Calculated properties

r2SCAN run on half-Heusler ScPdSb(100) finished: specific surface energy = 1.26 J/m2
r2SCAN+rVV10 run on Cd2Pb2Sb3P [C2], (31-1) surface finished: specific surface energy = 0.39 J/m2